DFT-r2SCAN gives Sn diffusion by exchange with a vacancy in Ni3Si (trinickel silicide) (Pm-3m, #221) (Sn substituting for Ni together with an Ni vacancy as the initial state, whose lowest-energy solute-vacancy complex places Sn on an Si site) (remark: not checked against measurements; an upper bound; activation energies built on it missed their lab check) an Em (3D) of 1.44 eV and a highest saddle-point energy for solute jumps, relative to the most stable solute–vacancy pair of 0.75 eV. optB86b-vdW on r2SCAN geometries gives Cr hopping between interstitial positions in WN (tungsten mononitride) (Pm-3m, #221) (remark: not checked against measurements) an Em (3D) of 5.73 eV and a formation energy of the highest transition state for Cr migration, referenced to bulk Cr of 5.18 eV. DFT-PBEsol gives vanadium hopping between interstitial positions in cubic yttrium oxide (path: the lowest for long-range travel, charge +2) (remark: not checked against measurements) a migration energy of 2.33 eV and a pressure derivative of the migration barrier, dE_m/dP of 4.0 Å³. DFT-r2SCAN predicts that Nb hopping between interstitial positions in TaSi2 (tantalum disilicide) (P6222, #180) (remark: not checked against measurements) has an energy barrier for migration parallel to [001] of 1.09 eV, an Em (3D) of 1.18 eV and a formation energy of the highest transition state for Nb migration, referenced to bulk Nb of 6.44 eV. PBEsol on r2SCAN geometries predicts that Sb diffusion by exchange with a vacancy in Ru2Al3 (I4/mmm, #139) (substitutional on the Al site, paired with V_Al) (remark: not checked against measurements; an upper bound; activation energies built on it missed their lab check) has an activation energy for migration within the (001) plane of 1.61 eV, an upper bound on the 3D migration barrier of 3.97 eV and a highest saddle-point energy for solute jumps, relative to the most stable solute–vacancy pair of 1.38 eV. RPBE on r2SCAN geometries predicts that Au hopping between interstitial positions in TaN (tantalum nitride) (P-6m2, #187) (remark: not checked against measurements) has an activation energy for migration within the (001) plane of 2.59 eV, an upper bound on the 3D migration barrier of 4.56 eV, a formation energy of the highest transition state for Au migration, referenced to bulk Au of 15.70 eV, an energy of the true interstitial relative to the lowest-energy configuration, in which it occupies a host site of 1.97 eV and a migration barrier for purely interstitial diffusion, without occupying a host lattice site of 1.80 eV. DFT-PBEsol predicts that diffusion of the pair of substitutional Ti and a vacancy on Si sites along the (110) twin boundary in MnP-type NiSi (remark: not checked against measurements) has a migration activation energy Ea,m parallel to [001] of 2.12 eV, a migration activation energy Ea,m parallel to [1-10] of 2.12 eV, a migration barrier along the easiest direction, referenced to bulk of 0.94 eV and a migration barrier in the easiest direction minus the bulk's, plus the segregation energy of -0.56 eV. DFT-HSE06 gives S migration by the vacancy mechanism in rhombohedral LaAlO3 (R-3c) (path: the lowest for long-range travel, on O's site, paired with a vacancy of O, charge +2) (remark: an unconfirmed saddle; not checked against measurements) a migration energy of 1.25 eV.